First-principles data

ωB97M-V//ωB97X-D3(BJ) predicts that electron-attachment-induced OH loss from gas-phase ZrCl(OH)₂ giving ZrCl(OH)⁻ (remark: not checked against measurements) has a thermochemical reaction threshold ΔE(0 K) of 4.63 eV. B2GP-PLYP-D3(BJ)//ωB97X-D3(BJ) gives the gas-phase dissociative electron attachment e⁻ + MgClI → MgI⁻ + Cl (remark: not checked against measurements) a thermochemical reaction threshold ΔE(0 K) of 2.96 eV. B2GP-PLYP-D3(BJ)//ωB97X-D3(BJ) gives the gas-phase dissociative ionization e⁻ + S(O)H2 → H2S + O⁺ + 2 e⁻ (remark: not checked against measurements) a thermochemical reaction threshold ΔE(0 K) of 16.32 eV. PBE0-D3(BJ)//ωB97X-D3(BJ) predicts that the gas-phase dissociative electron attachment e⁻ + MoMeF → MoMe⁻ + F (remark: not checked against measurements) has a thermochemical reaction threshold ΔE(0 K) of 4.68 eV. PBE0-D3(BJ)//ωB97X-D3(BJ) gives the gas-phase dissociative ionization e⁻ + SnF4(SMe2) → SnF4 + Me2S⁺ + 2 e⁻ (remark: not checked against measurements) a thermochemical reaction threshold ΔE(0 K) of 9.46 eV. ωB97M-V//ωB97X-D3(BJ) predicts that the O-loss channel forming Co(OH)₂⁻ in DEA to gaseous CoO(OH)₂ (remark: not checked against measurements; unsure, as CCSD(T) disagrees) has a thermochemical reaction threshold ΔE(0 K) of 0.64 eV. ωB97M-V//ωB97X-D3(BJ) gives the gas-phase ion-pair formation e⁻ + MoCl5(NMe3) → MoCl4(NMe3)⁺ + Cl⁻ + e⁻ (remark: not checked against measurements) a thermochemical reaction threshold ΔE(0 K) of 6.13 eV. PBE0-D3(BJ)//ωB97X-D3(BJ) gives the gas-phase dissociative ionization e⁻ + TMDSO → (CH3)2SiHOSiH(CH2)CH3⁺ (rearranged) + H + 2 e⁻ (parent molecule: 1,1,3,3-tetramethyldisiloxane) (remark: not checked against measurements) a thermochemical reaction threshold ΔE(0 K) of 9.67 eV. B2GP-PLYP-D3(BJ)//ωB97X-D3(BJ) predicts that the gas-phase ion-pair formation e⁻ + NbMe3 → NbMe2⁺ + CH3⁻ + e⁻ (remark: not checked against measurements) has a thermochemical reaction threshold ΔE(0 K) of 9.40 eV. ωB97M-V//ωB97X-D3(BJ) gives the gas-phase ion-pair formation e⁻ + GeH3Ph → GeH2Ph⁺ + H⁻ + e⁻ (remark: not checked against measurements) a thermochemical reaction threshold ΔE(0 K) of 9.50 eV. B2GP-PLYP-D3(BJ)//ωB97X-D3(BJ) predicts that the gas-phase dissociative ionization e⁻ + Ru(EtCp) → Ru⁺ + EtCp + 2 e⁻ (remark: not checked against measurements; an atom's spin-orbit lowering may be too small) has a thermochemical reaction threshold ΔE(0 K) of 10.59 eV. ωB97M-V//ωB97X-D3(BJ) predicts that the gas-phase DEA reaction LuCl₃ + e⁻ → LuCl₂ + Cl⁻ (remark: not checked against measurements) has a thermochemical reaction threshold ΔE(0 K) of 1.64 eV. PBE0-D3(BJ)//ωB97X-D3(BJ) gives the gas-phase dissociative electron attachment e⁻ + HOCH2CH2OH → CH2OH⁻ + CH2OH (parent molecule: ethylene glycol) (remark: not checked against measurements) a thermochemical reaction threshold ΔE(0 K) of 3.84 eV. r²SCAN-D4//ωB97X-D3(BJ) predicts that the F-loss channel forming SiF₂(OAc)⁻ in DEA to gaseous SiF₃(OAc) (remark: not checked against measurements) has a thermochemical reaction threshold ΔE(0 K) of 4.58 eV. PBE0-D3(BJ)//ωB97X-D3(BJ) predicts that the gas-phase dissociative electron attachment e⁻ + CrOCl → CrO⁻ + Cl (remark: not checked against measurements; a ground state's spin is unsure) has a thermochemical reaction threshold ΔE(0 K) of 3.10 eV. PBE0-D3(BJ)//ωB97X-D3(BJ) predicts that the gas-phase dissociative ionization e⁻ + InHMeCl → InHMe + Cl⁺ + 2 e⁻ (remark: not checked against measurements) has a thermochemical reaction threshold ΔE(0 K) of 17.19 eV.